DFT results

compound, method, remark, result
"cubic KMgF3(110) on cubic GaAs(110), coincidence cell 2", r2SCAN+rVV10 with HSE06 band edges, -, VBO (KMgF3 − GaAs) -6.71 eV; CBO (KMgF3 − GaAs) 1.78 eV
Pna21 MgSiN2(010) on R-3c GaF3(01-12), r2SCAN+rVV10 with HSE06 band edges, -, VBO (MgSiN2 − GaF3) 4.33 eV; CBO (MgSiN2 − GaF3) 2.15 eV
Fm-3m HfO2(111) on Fm-3m NaF(100), r2SCAN+rVV10 with HSE06 band edges, -, VBO (HfO2 − NaF) 3.31 eV; CBO (HfO2 − NaF) -0.0952 eV
cubic MgRh2O4(100) on B1 MgO(100), r2SCAN+rVV10 with HSE06 band edges, -, VBO (MgRh2O4 − MgO) 0.457 eV; CBO (MgRh2O4 − MgO) -3.12 eV
cubic MgRh2O4(100) on cubic ZnGa2O4(100), r2SCAN+rVV10 with HSE06 band edges, -, VBO (MgRh2O4 − ZnGa2O4) 1.79 eV; CBO (MgRh2O4 − ZnGa2O4) 0.488 eV
tetragonal Cu2CdSnS4(001) on monoclinic Ba2ZnO3(001), r2SCAN+rVV10 with HSE06 band edges, -, VBO (Cu2CdSnS4 − Ba2ZnO3) 0.666 eV; CBO (Cu2CdSnS4 − Ba2ZnO3) -2.73 eV
tetragonal LaCuOS(001) on cubic ZnTe(100), r2SCAN+rVV10 with HSE06 band edges, -, VBO (LaCuOS − ZnTe) 0.0229 eV; CBO (LaCuOS − ZnTe) 0.846 eV
"P63/mmc WS2(0001) on Pmc21 AlInN2(110) [wurtzite (10-10)], fit 2", r2SCAN+rVV10 with HSE06 band edges, -, VBO (WS2 − AlInN2) 0.212 eV; CBO (WS2 − AlInN2) -0.799 eV
"Pnma YF3(010) on F-43m Li2AgSb(100), fit 2", r2SCAN+rVV10 with HSE06 band edges, -, VBO (YF3 − Li2AgSb) -8.21 eV; CBO (YF3 − Li2AgSb) 1.44 eV
matlockite-type CaHBr(001) on tetragonal CuInS2(110), r2SCAN+rVV10 with HSE06 band edges, -, VBO (CaHBr − CuInS2) -1.99 eV; CBO (CaHBr − CuInS2) 1.97 eV
"tetragonal CaMoO4(101) on cubic Si(111), coincidence cell 4", r2SCAN+rVV10 with HSE06 band edges, -, VBO (CaMoO4 − Si) -4.02 eV; CBO (CaMoO4 − Si) -0.317 eV
R-3m NaRhO2(0001) on F-43m GaAs(110), r2SCAN+rVV10 with HSE06 band edges, -, VBO (NaRhO2 − GaAs) 0.131 eV; CBO (NaRhO2 − GaAs) 2.07 eV
trigonal Nd2O2Se(01-11) on orthorhombic AlInN2(100) [wurtzite (11-20)], r2SCAN+rVV10 with HSE06 band edges, 4f levels left out, VBO (Nd2O2Se − AlInN2) 0.429 eV; CBO (Nd2O2Se − AlInN2) 0.896 eV
orthorhombic Rb2ZnCl4(001) on hexagonal MoTe2(0001), r2SCAN+rVV10 with HSE06 band edges, -, VBO (Rb2ZnCl4 − MoTe2) -2.29 eV; CBO (Rb2ZnCl4 − MoTe2) 2.46 eV
orthorhombic Ag2SiO3(010) on rutile-type CoF2(100), r2SCAN+rVV10 with HSE06 band edges, -, VBO (Ag2SiO3 − CoF2) 0.794 eV; CBO (Ag2SiO3 − CoF2) -2.15 eV
GaSe(0001) [P63/mmc] on cubic Cs2TeBr6(111), r2SCAN+rVV10 with HSE06 band edges, -, VBO (GaSe − Cs2TeBr6) 0.873 eV; CBO (GaSe − Cs2TeBr6) 0.230 eV
cubic CaO(100) on tetragonal AlInP2(100) [zincblende (110)], r2SCAN+rVV10 with HSE06 band edges, -, VBO (CaO − AlInP2) -2.12 eV; CBO (CaO − AlInP2) 1.00 eV
R3c BiAlO3(11-20) on F-43m SiGe(110), r2SCAN+rVV10 with HSE06 band edges, -, VBO (BiAlO3 − SiGe) -3.35 eV; CBO (BiAlO3 − SiGe) -0.677 eV
Pmc21 ScAlN2(010) [wurtzite (10-10)] on F-43m InP(110), r2SCAN+rVV10 with HSE06 band edges, -, VBO (ScAlN2 − InP) -1.69 eV; CBO (ScAlN2 − InP) 1.13 eV
cubic CaO(100) on anti-K2NiF4-type Ca4P2O(001), r2SCAN+rVV10 with HSE06 band edges, -, VBO (CaO − Ca4P2O) -2.14 eV; CBO (CaO − Ca4P2O) 1.13 eV
orthorhombic Ag2BaSnS4(001) on rhombohedral Al2O3(01-12), r2SCAN+rVV10 with HSE06 band edges, -, VBO (Ag2BaSnS4 − Al2O3) 3.42 eV; CBO (Ag2BaSnS4 − Al2O3) -3.45 eV
hexagonal SrAgP(10-12) on trigonal CaMg2N2(10-11), r2SCAN+rVV10 with HSE06 band edges, -, VBO (SrAgP − CaMg2N2) 1.27 eV; CBO (SrAgP − CaMg2N2) -1.09 eV
"trigonal Pr2O2S(01-11) on cubic Si(100), coincidence cell 3", r2SCAN+rVV10 with HSE06 band edges, 4f levels left out, VBO (Pr2O2S − Si) -2.18 eV; CBO (Pr2O2S − Si) 0.581 eV
cubic CaTe(100) on cubic InP(110), r2SCAN+rVV10 with HSE06 band edges, -, VBO (CaTe − InP) 0.112 eV; CBO (CaTe − InP) 0.754 eV
orthorhombic Ag2SO4(011) on tetragonal BaTiO3(110), r2SCAN+rVV10 with HSE06 band edges, -, VBO (Ag2SO4 − BaTiO3) -0.460 eV; CBO (Ag2SO4 − BaTiO3) -0.582 eV
cubic GaN(110) on cubic Xe(110), r2SCAN+rVV10 with HSE06 band edges, -, VBO (GaN − Xe) 2.12 eV; CBO (GaN − Xe) -1.84 eV
trigonal La2O3(0001) on trigonal La2O2S(0001), r2SCAN+rVV10 with HSE06 band edges, -, VBO (La2O3 − La2O2S) -0.707 eV; CBO (La2O3 − La2O2S) 0.484 eV
"Pnma GeSe(001) on Fd-3m Si(110), fit 2", r2SCAN+rVV10 with HSE06 band edges, -, VBO (GeSe − Si) -0.0243 eV; CBO (GeSe − Si) 0.192 eV
"R-3 ZnSnF6(11-20) on Amm2 BaTiO3(100), fit 2", r2SCAN+rVV10 with HSE06 band edges, -, VBO (ZnSnF6 − BaTiO3) -3.44 eV; CBO (ZnSnF6 − BaTiO3) -0.633 eV
orthorhombic Sr2Sn(100) on cubic SiGe(110), r2SCAN+rVV10 with HSE06 band edges, -, VBO (Sr2Sn − SiGe) -0.0202 eV; CBO (Sr2Sn − SiGe) -0.501 eV
"Pnma CaTiO3(100) on Fd-3m Si(110), fit 3", r2SCAN+rVV10 with HSE06 band edges, -, VBO (CaTiO3 − Si) -2.74 eV; CBO (CaTiO3 − Si) 0.0719 eV
"P63/m Si3N4(10-10) on P42/mnm MgF2(100), fit 2", r2SCAN+rVV10 with HSE06 band edges, -, VBO (Si3N4 − MgF2) 5.38 eV; CBO (Si3N4 − MgF2) 1.54 eV